Computed values

- tetragonal Ti2Ag2Cu2InAl [P-4m2]: rVV10 volume 16.4 Å³/atom
- monoclinic SnMo2S5Se [Cm], -1% biaxial strain parallel to (001): rVV10 volume 21.0 Å³/atom
- TiNiAl2 [Cmcm]: HISS volume 14.1 Å³/atom
- rhombohedral Sc2Zn3Ge [R-3m]: r2SCAN meta-GGA volume 16.7 Å³/atom